Computed values

compound & system & theory & remark & Mg 2p3/2 BE (vs. E$_{vac}$ of the adsorbate-free surface, one-point calibration to experiment) [eV] \\
\hline
pristine MgO(100) & surface Mg atom (bonded to 5 O, and to Cl of the adsorbate; 0.1 Å above the adsorbate-free surface's top heavy atom) beside the adsorbed product of the step TiCl4 → TiCl3* + Cl*, coverage 0.71 × 10¹⁴ cm⁻² & PBEsol ΔSCF on r2SCAN+rVV10 geometries & its lab check passed, but had no case like this; its calibration, in a metal, may not carry over; the product may have lower forms & 53.77 \\